GaBNAs (space group P6̄m2), uniaxial strain ε = -1% along [112̄0] by PET-OMAD-S+D3(BJ) (machine-learned potential) => E(ε) − E(0) 1.413 meV/atom, uniaxial stress (tension positive) -3.100 GPa
In2GaAlSe6 (space group R3), -0.5% uniaxial strain along [11-20] by PET-MAD-S 1.6 (machine-learned potential) => E(ε) − E(0) 0.127 meV/atom, uniaxial stress (tension positive) -0.368 GPa